Computed values

At the r²SCAN+rVV10 level, HfO2 in the tetragonal P42/nmc phase with 3.12% aluminum and 3.12% tantalum substitution on the cation sublattice (fully relaxed Hf30AlTaO64 supercell, one special quasi-random structure) (remark: not checked against measurements; the tetragonal cell is distorted, and is tetragonal only on average) shows a computed band gap (counting any defect levels) of 4.49 eV.
According to DFT-LDA, antipolar orthorhombic ZrO2 (space group Pbca) with substitutional silicon at 6.25% of cation sites and charge-uncompensated vacancies at 1.56% of O sites (fully relaxed Zr30Si2O63 supercell, one special quasi-random structure) (remark: not checked against measurements) has a computed band gap (counting any defect levels) of 1.68 eV.
At the DD-PBE0 on r²SCAN+rVV10 geometries level, CaZrO3 (perovskite) (+3% biaxially strained (001) film, Cc structure) (remark: not checked against measurements) shows a computed band gap of 6.41 eV.
At the HSE06 on r²SCAN+rVV10 geometries level, w-Zn0.67Mg0.33O:Be with Be at 8.33% of cation sites (zero pressure, single Zn28Mg16Be4O48 SQS realization, uniform (no nucleation or domain walls) switching through the layered hexagonal structure) shows a computed band gap (at the transition state) of 3.42 eV.